Simulation summary

r²SCAN predicts that Heusler Rh2SnTi (remark: the magnetic order is undecided) has a magnetic moment per atom of 0.25 Bohr magnetons per atom.